Compound & System & Theory & Remark & out-of-plane E-field in the film (negative if depolarizing) [MV/cm] \\
\hline
a shorted capacitor of wurtzite Al0.67Sc0.33N (0001) between Mo(110) electrodes & 8 cation planes thick, ordered alloy with zigzag chains of the rarer cation, bcc Mo strained to fit the film, single domain, with 1/3 O added for each outermost cation at its top interface, polarized toward the top interface & LDA on r2SCAN+rVV10 geometries & not checked against measurements; an interface reacted & 1.3 \\